First-principles data

| Compound | Symmetry | Case | Method | Remark | Result |
|---|---|---|---|---|---|
| Hf4N3 | R-3m | +3% biaxial strain in the (0001) plane | LAK | - | theoretical band gap E$_g$ 0.00 eV |
| MgCo6GaC2 | Fm-3m | spins ferromagnetic | r2SCAN | doubtful | enthalpy of formation 0.01 eV per atom |
| Hf$_4$Ru$_3$Co | Pmmm | +1% biaxial strain in the (001) plane, other dimensions held | PET-OMat-S (machine-learned potential) | - | E$_{strain}$ 4.366 meV atom⁻¹; mean in-plane stress (negative in compression) 4.080 GPa |
| CaLiP | P6$_3$/mmc | on the lattice of SrLiP | LDA | - | theoretical band gap E$_g$ 1.31 eV |
| Au2CdGeTe4 | Amm2 | - | PBEsol | - | mean atomic volume 31.1 Å^3/atom |
| BaTa$_4$C$_6$ | P4/mmm | on the lattice of BaTa4O6 | SevenNet-0 (machine-learned potential) | - | elastic stiffness constant C$_{44}$ 19.57 GPa; Poisson's ratio (Voigt–Reuss–Hill average) 0.397 |
| VCu3 | Fm-3m | - | HSE06 | - | lowest optical-branch frequency at the BZ center (negative for an imaginary mode) 176.6 cm^-1 |
| VSn2S6 | C2/m | - | r2SCAN | - | net magnetic moment μ 0.11 μB per atom |